KCdCl2Br [P4/mmm] was studied in GGA-PBEsol, where its volume per atom equals 29 Å³ per atom. TiTa2Mo6 [P-31m, No. 162] was studied in PET-OMat-S (machine-learned potential), where its G_H equals 75.96 GPa, its E_Hill equals 204.4 GPa, its second-order elastic constant C11 equals 323.2 GPa, its second-order elastic constant C12 equals 167.6 GPa, its second-order elastic constant C13 equals 178.9 GPa and its second-order elastic constant C33 equals 286.3 GPa. CuIn4AlTe8 [P-42m, No. 111] was studied in HSE, where its frequency of the lowest Γ-point optical mode (negative values denote imaginary frequencies) equals 37.61 cm-1. Within r²SCAN, vacancy-ordered double perovskite Rb2TeBr6 [Fm-3m] (on the lattice of Cs2TeBr6) is found to have a directionally averaged hole effective mass (harmonic mean) of 1.789 m₀. Fr2Cd2BrCl5 [Amm2, No. 38] was studied in r²SCAN, where its electron effective mass equals 0.39 m₀. CdZn4SeTe4 [R3m, No. 160] (+2.4% biaxial strain in the (10-10) plane) was studied in HISS, where its calculated VBM–CBM gap equals 1.4 eV. Within mBJ, SnSiO4 [Cmmm, No. 65] is found to have a calculated E_g^dir of 3.943 eV. MnGa2Se4 [I-4] (-3.6% biaxial strain in the (001) plane) was studied in GGA-PBEsol, where its total magnetic moment per atom equals 0.7 μB per atom. LaBiO2Te [I4mm, No. 107] was studied in GGA-PBEsol, where its crystallographic density D_x equals 8.168 g/cc, its mean nearest-neighbour (NN) spacing equals 2.563 Å, its unit-cell edge length a equals 4.038 Å, its cell parameter along the c axis equals 12.66 Å and its average Bi-site bond length (4 nearest neighbors) equals 2.329 Å. Within BEEF-vdW, AgCuSb [F-43m, No. 216] (-1.5% biaxial strain in the (001) plane) is found to have a density of states N(E) averaged over approximately E_F ± 0.2 eV of 0.366 states/eV per atom, an average v_F of 9.208 10⁵ m/s, an E_strained − E_unstrained of 1.729 meV/atom and a half-trace of the in-plane stress tensor (compression negative) of -0.975 GPa. TiNi5Al4 [P4/mmm] (on the lattice of ScNi5Al4) was studied in r²SCAN+rVV10, where its density of states N(E) averaged over approximately E_F ± 0.2 eV equals 0.638 states/eV per atom. Within HSE, arsenopyrite-type FeAsTe (-3% uniaxial strain along [010]) is found to have a volume per atom of 17 Å³ per atom. GaVO4 [I-4, No. 82] was studied in LDA+U (remark: doubtful), where its directionally averaged hole effective mass (harmonic mean) equals 4.471 m₀. Gd2N [R-3m, No. 166] was studied in r²SCAN, where its volume per atom equals 22 Å³ per atom. Cs2MgH4 [I4/mmm, No. 139] (+1.6% uniaxial strain along [100], other dimensions held) was studied in SevenNet-l3i5+D3(BJ) (machine-learned potential) (remark: without LO-TO splitting), where its maximum zone-center phonon frequency (no LO-TO splitting) equals 1029 cm-1. LaTiPt2Ga [I-4m2, No. 119] was studied in vdW-DF-cx, where its volume per atom equals 20 Å³ per atom. CaPd2Zn2 [I4/mmm, No. 139] was studied in HSE (remark: without LO-TO splitting), where its maximum zone-center phonon frequency (no LO-TO splitting) equals 181 cm-1. BaMgCu2Al2 [P-3m1, No. 164] was studied in r²SCAN-L, where its volume per atom equals 21 Å³ per atom. Within GGA-PBEsol, Cd2MgZn3O6 [P1] is found to have an E_f of -1.5 eV/atom. Within PET-OMat-S (machine-learned potential), MgZn3S4 [Pmm2] is found to have a volume per atom of 21 Å³ per atom. Within GGA-PBEsol, Zr3PdZn2 [P4/mmm, No. 123] is found to have a density of states N(E) averaged over approximately E_F ± 0.4 eV of 0.756 states/eV per atom. Ba2Cd2O2SeTe [P3m1, No. 156] (on the lattice of Ba2Zn2O2SeTe) was studied in HSE, where its calculated E_g^dir equals 1.907 eV. Within GGA-PBEsol, YSAt [P2_1/m, No. 11] (remark: without LO-TO splitting) is found to have a maximum zone-center phonon frequency (no LO-TO splitting) of 277 cm-1. In3Ga2P4Sb [R3m, No. 160] (-0.8% biaxial strain in the (0001) plane) was studied in r²SCAN, where its strain component in the direction normal to (0001) equals 0.409 %. CdAl4As4S [R3m, No. 160] (-0.75% biaxial strain in the (0001) plane) was studied in r²SCAN, where its unit-cell edge length a equals 3.998 Å, its cell parameter along the c axis equals 49.87 Å, its crystallographic density D_x equals 3.985 g/cc, its mean nearest-neighbour (NN) spacing equals 2.423 Å, its shortest Cd nearest-neighbour distance equals 2.570 Å and its longest center-to-vertex distance in the Cd coordination polyhedron equals 2.581 Å. Within LDA, KGaSnS4 [I-4, No. 82] (-1.5% biaxial strain in the (001) plane) is found to have a calculated E_g^dir of 2.507 eV. Experiment gives unstrained KGaSnS4 (cubic, Pa-3) a band gap of 2.1 eV. Within r²SCAN, Ca2Rh2Hg [Immm] is found to have a volume per atom of 21 Å³ per atom. SnZnSe2 [Cm, No. 8] was studied in PET-OMAD-S (machine-learned potential), where its E_f equals -0.4 eV/atom. Within PET-OMat-S (machine-learned potential), CaIrSn [P4/nmm, No. 129] (+1.5% biaxial strain in the (001) plane) is found to have an E_strained − E_unstrained of 4.869 meV/atom and a half-trace of the in-plane stress tensor (compression negative) of 2.155 GPa. Y2Si3N6 [C2/m] was studied in LDA (remark: doubtful: it includes the strain energy of another functional's geometry), where its E_f equals -1.4 eV/atom. Pt2Al [Cmc2_1, No. 36] was studied in MACE-MPA-0 (machine-learned potential), where its frequency of the lowest Γ-point optical mode (negative values denote imaginary frequencies) equals 47.85 cm-1. Within GGA-PBEsol, CsCdZn3As3 [Pmm2, No. 25] is found to have a frequency of the lowest Γ-point optical mode (negative values denote imaginary frequencies) of -48.83 cm-1.